First-principles data

DFT (r2SCAN) predicts that O vacancy near the amorphous SiO2/amorphous InGaZnO4 interface (0.1 Å from interface 2 on the amorphous SiO2 side) (remark: one site in one model; a nearby site is lower; a lower state of another sort isn't counted; the same calculation in HSE06 missed its lab check) has an ε(+2/0) − E_VBM, a-InGaZnO4 of 1.00 eV.